Computed values

We ran PBEsol on a sheet of SnCdSSe (+1.6% biaxial strain in its plane) and found that its total energy per atom referenced to zero strain is 1.544 meV atom⁻¹ and its average in-plane stress σ2D (+ tensile, − compressive) is 0.456 N/m.
When Ge1 I2 La1 Y1 (R3m) ((0001) in-plane biaxial strain of +3%, no out-of-plane cell relaxation) is calculated with PET-OMAD-S+D3(BJ) (machine-learned potential), the total energy per atom referenced to zero strain is 11.55 meV atom⁻¹ and the mean in-plane stress σ∥ (positive = tensile) is 1.827 GPa.
When Ba4 O12 Sb1 Sc1 Ta2 (P4/mmm) (uniaxial ε_[110] = +2%, ε⊥ = 0) is calculated with SevenNet-0 (machine-learned potential), the total energy per atom referenced to zero strain is 4.223 meV atom⁻¹ and the stress along the uniaxial loading direction (positive for tension) is 4.388 GPa.
We ran Stillinger-Weber (force field) on a sheet of WMoS4 (+2% biaxial strain in its plane) and found that its total energy per atom referenced to zero strain is 9.661 meV atom⁻¹ and its average in-plane stress σ2D (+ tensile, − compressive) is 2.616 N/m.
When 8H-ZnS (P63mc) (-0.5% biaxial strain in the (10-10) plane) is calculated with PET-MAD-S 1.6 (machine-learned potential), the total energy per atom referenced to zero strain is 0.375 meV atom⁻¹ and the mean in-plane stress σ∥ (positive = tensile) is -0.642 GPa.
When Mo1 Nb1 Se8 W2 (Pmm2) (+1.5% (010) biaxial strain) is calculated with GFN1-xTB (tight binding), the total energy per atom referenced to zero strain is 4.425 meV atom⁻¹ and the mean in-plane stress σ∥ (positive = tensile) is 2.335 GPa.
When Cd1 O2 Zn1 (P3m1) ((0001) in-plane biaxial strain of +2.4%, no out-of-plane cell relaxation) is calculated with PBEsol, the total energy per atom referenced to zero strain is 10.10 meV atom⁻¹ and the mean in-plane stress σ∥ (positive = tensile) is 5.189 GPa.
When B1 Fe1 Ni1 (Ima2) (under uniaxial strain of +2.4% in the [010] direction) is calculated with PET-OMat-S (machine-learned potential), the total energy per atom referenced to zero strain is 4.347 meV atom⁻¹ and the stress along the uniaxial loading direction (positive for tension) is 6.348 GPa.
When Be2 C2 Ta1 V1 (P6̄m2) ((101̄0) in-plane biaxial strain of +1.5%, no out-of-plane cell relaxation) is calculated with PET-OMat-S (machine-learned potential), the total energy per atom referenced to zero strain is 7.696 meV atom⁻¹ and the mean in-plane stress σ∥ (positive = tensile) is 8.830 GPa.
When HfSn2 (P6222) (+2.4% biaxial strain in the (0001) plane, other dimensions held) is calculated with r2SCAN (remark: doubtful), the total energy per atom referenced to zero strain is 17.99 meV atom⁻¹.
We ran PET-MAD-S 1.6 (machine-learned potential) on Al1 Ga1 N2 (P3m1) ((112̄0) in-plane biaxial strain of -3%, no out-of-plane cell relaxation) and found that its total energy per atom referenced to zero strain is 30.20 meV atom⁻¹ and its mean in-plane stress σ∥ (positive = tensile) is -15.65 GPa.
We ran PBEsol on Ge1 O6 Si2 (C222) (uniaxial ε_[100] = +1%, ε⊥ = 0) and found that its total energy per atom referenced to zero strain is 0.859 meV atom⁻¹ and its stress along the uniaxial loading direction (positive for tension) is 1.876 GPa.
When C4 Ge1 Si4 Sn1 (Imm2) (-1% (001) biaxial strain) is calculated with LDA (remark: doubtful), the total energy per atom referenced to zero strain is 2.482 meV atom⁻¹.
When ε-InSe (-1.5% (0001) biaxial strain) is calculated with PET-OMAD-S+D3(BJ) (machine-learned potential), the total energy per atom referenced to zero strain is 3.185 meV atom⁻¹ and the mean in-plane stress σ∥ (positive = tensile) is -1.290 GPa.
When Ga5AlN6 (P31m) (+3% biaxial strain in the (0001) plane) is calculated with GFN1-xTB (tight binding), the total energy per atom referenced to zero strain is 14.43 meV atom⁻¹ and the mean in-plane stress σ∥ (positive = tensile) is 5.659 GPa.
When Ca1 Mo1 O3 (Cmcm) ((001) in-plane biaxial strain of -4.5%, no out-of-plane cell relaxation) is calculated with PBEsol (remark: doubtful), the total energy per atom referenced to zero strain is 65.23 meV atom⁻¹.
We ran PET-OMat-S (machine-learned potential) on C2 N3 Ti3 V2 (R3m) (+3.6% shear deformation between [0001] and [11̄00]) and found that its total energy per atom referenced to zero strain is 6.402 meV atom⁻¹ and its τ_shear is 6.172 GPa.
When Ba3 O9 Ti2 Zr1 (Pmm2) (+1.2% (001) biaxial strain) is calculated with SevenNet-0 (machine-learned potential), the total energy per atom referenced to zero strain is 3.409 meV atom⁻¹ and the mean in-plane stress σ∥ (positive = tensile) is 3.161 GPa.
When Sr2SnTiO6 (I4/m) (-1.5% biaxial strain in the (100) plane) is calculated with LDA, the total energy per atom referenced to zero strain is 6.457 meV atom⁻¹ and the mean in-plane stress σ∥ (positive = tensile) is -5.775 GPa.
When Al1 B5 N6 (P6̄2m) (under uniaxial strain of +3% in the [11̄00] direction) is calculated with LDA, the total energy per atom referenced to zero strain is 16.85 meV atom⁻¹ and the stress along the uniaxial loading direction (positive for tension) is 19.18 GPa.
We ran CHGNet 0.3.0 (machine-learned potential) on Mo5 Nb2 (Fmmm) (uniaxial ε_[100] = +2%, ε⊥ = 0) and found that its total energy per atom referenced to zero strain is 5.772 meV atom⁻¹ and its stress along the uniaxial loading direction (positive for tension) is 5.242 GPa.
When O4 Ti1 V1 (I4̄m2) (-2% (110) biaxial strain) is calculated with SevenNet-l3i5 (machine-learned potential), the total energy per atom referenced to zero strain is 4.759 meV atom⁻¹ and the mean in-plane stress σ∥ (positive = tensile) is -3.354 GPa.
We ran CHGNet 0.3.0 (machine-learned potential) on Rb2PtS2 (Immm) (-3.6% uniaxial strain along [100]) and found that its total energy per atom referenced to zero strain is 5.880 meV atom⁻¹ and its stress along the uniaxial loading direction (positive for tension) is -1.708 GPa.
When Ge3 Si3 Sn2 (Cm) (under uniaxial strain of +0.8% in the [001] direction) is calculated with MACE-MPA-0 (machine-learned potential), the total energy per atom referenced to zero strain is 0.339 meV atom⁻¹ and the stress along the uniaxial loading direction (positive for tension) is 0.543 GPa.
When Ag1 Al1 Cu1 Pt1 (Pmmm) (under uniaxial strain of -0.5% in the [010] direction) is calculated with EAM (force field) (remark: doubtful: it relaxed to a cell whose proportions differ from the given one's by over 8%), the total energy per atom referenced to zero strain is 0.109 meV atom⁻¹ and the stress along the uniaxial loading direction (positive for tension) is -0.472 GPa.
When Ag2 Cu1 Ni3 Sn2 (Pm) (+1% (010) biaxial strain) is calculated with MACE-MPA-0 (machine-learned potential), the total energy per atom referenced to zero strain is 1.457 meV atom⁻¹ and the mean in-plane stress σ∥ (positive = tensile) is 1.488 GPa.
When t-HfO₂ (-1.2% (001) biaxial strain) is calculated with MACE-MPA-0 (machine-learned potential), the total energy per atom referenced to zero strain is 6.003 meV atom⁻¹ and the mean in-plane stress σ∥ (positive = tensile) is -7.265 GPa.
We ran PBE+D3(BJ) on Ag1 I1 O4 (I4̄2m) (-1% (001) biaxial strain) and found that its total energy per atom referenced to zero strain is 0.833 meV atom⁻¹ and its mean in-plane stress σ∥ (positive = tensile) is -0.724 GPa.
When O2 Si1 (Pna2₁) (uniaxial ε_[001] = +1.6%, ε⊥ = 0) is calculated with PBEsol, the total energy per atom referenced to zero strain is 0.695 meV atom⁻¹ and the stress along the uniaxial loading direction (positive for tension) is 0.978 GPa.
We ran MACE-MPA-0 (machine-learned potential) on a two-dimensional crystal of Mo1 S2 (biaxial in-plane strain ε = +0.5%) and found that its total energy per atom referenced to zero strain is 0.899 meV atom⁻¹ and its average in-plane stress σ2D (+ tensile, − compressive) is 0.956 N/m.
When Ca3 Cl2 Ga2 O5 (I4/mmm) (under uniaxial strain of +2% in the [110] direction) is calculated with SevenNet-0+D3(BJ) (machine-learned potential), the total energy per atom referenced to zero strain is 3.229 meV atom⁻¹ and the stress along the uniaxial loading direction (positive for tension) is 3.720 GPa.
We ran MACE-MPA-0 (machine-learned potential) on Fe3 Ni4 Pt1 (P4/mmm) (under uniaxial strain of +0.5% in the [001] direction) and found that its total energy per atom referenced to zero strain is 0.195 meV atom⁻¹ and its stress along the uniaxial loading direction (positive for tension) is 1.055 GPa.